Compound; Space group; Functional; ω_p [eV]; rms Fermi velocity ⟨v_F²⟩^(1/2) [×10⁵ m/s]; Product of resistivity and mean free path [×10⁻¹⁶ Ω m²]; ħω_p,min [eV]; Maximum plasma energy ħω_p [eV]; Product of resistivity and electron mean free path along the most favourable axis [×10⁻¹⁶ Ω m²]
Fe4Rh3Pt; Pmma; r2SCAN; 4.69; 3.78; 13.3; 4.50; 4.86; 11.1